Simulation summary

Calculations on K2PdTe2 [Immm] with r2SCAN + SOC yield an energy separation of the spin-split valence bands of 0.00 meV, a valence-band spin-splitting strength αv of 0.00 eV Å, a SOC-induced conduction-band spin splitting of 0.00 meV and a conduction band spin splitting parameter αc of 0.00 eV Å.

Calculations on monoclinic barium orthotitanate with r2SCAN + SOC yield an energy separation of the spin-split valence bands of 0.00 meV, a valence-band spin-splitting strength αv of 0.00 eV Å, a SOC-induced conduction-band spin splitting of 0.00 meV and a conduction band spin splitting parameter αc of 0.00 eV Å.

With r2SCAN + SOC, we obtain for BaY2Te4 [Cmcm] an energy separation of the spin-split valence bands of 0.00 meV, a valence-band spin-splitting strength αv of 0.00 eV Å, a SOC-induced conduction-band spin splitting of 0.00 meV and a conduction band spin splitting parameter αc of 0.00 eV Å.

Calculations on triclinic C20H26N4O6 [#2] with r2SCAN + SOC yield an energy separation of the spin-split valence bands of 0.00 meV, a valence-band spin-splitting strength αv of 0.00 eV Å, a SOC-induced conduction-band spin splitting of 0.00 meV and a conduction band spin splitting parameter αc of 0.00 eV Å.

With r2SCAN + SOC, we obtain for rhombohedral Sr3InAlO6 [#167] an energy separation of the spin-split valence bands of 0.00 meV, a valence-band spin-splitting strength αv of 0.00 eV Å, a SOC-induced conduction-band spin splitting of 0.00 meV and a conduction band spin splitting parameter αc of 0.00 eV Å.

Calculations on Cs2HgSBr6 [I4/mmm] with r2SCAN + SOC yield an energy separation of the spin-split valence bands of 0.00 meV, a valence-band spin-splitting strength αv of 0.00 eV Å, a SOC-induced conduction-band spin splitting of 0.00 meV and a conduction band spin splitting parameter αc of 0.00 eV Å.

With r2SCAN + SOC, we obtain for trigonal NaIn(BF4)2 [#147] an energy separation of the spin-split valence bands of 0.00 meV, a valence-band spin-splitting strength αv of 0.00 eV Å, a SOC-induced conduction-band spin splitting of 0.00 meV and a conduction band spin splitting parameter αc of 0.00 eV Å.

With r2SCAN + SOC, we obtain for AcTiTaO6 [C2] an energy separation of the spin-split valence bands of 47 meV and a SOC-induced conduction-band spin splitting of 1 meV.